First-principles data

a-SiO<sub>2</sub> terminated by OH at an areal density of 4.1 nm⁻², loss peak (mostly the Si-O stretch of O bonded to Hf and Si) in the infrared difference spectrum (after less before, reacting groups only, field normal to the surface, 20 cm-1 line width) of the step O-H* + O-Hf(NEtMe)3* → (O)2Hf(NEtMe)2* + HNEtMe (earlier: Hf(NEtMe)4 binds at O-H and loses NEtMe as HNEtMe), supercell cross-section 1.5 nm² by r2SCAN+rVV10 (remark: not checked against measurements; one small patch, and a learned potential made the glass; the product may have lower forms) → magnitude of the negative IR difference peak per cell, as the intensity of one line of equal height 150 km/mol
otherwise pristine 2×1-reconstructed silicon (001) surface, loss peak (mostly the antisymmetric Si-H stretch of SiH2 bonded to Ge and Si) in the infrared difference spectrum (after less before, reacting groups only, field normal to the surface, 20 cm-1 line width) of the step SiH2* → SiH* + H* (bridging neighbouring atoms of two dimers in one row (Si and Ge)), supercell cross-section 2.4 nm² by r2SCAN+rVV10 (remark: not checked against measurements; this method's intensities are noisy on Si and Ge, and weak ones by twofold or more; the product may have lower forms) → magnitude of the negative IR difference peak per cell, as the intensity of one line of equal height 40 km/mol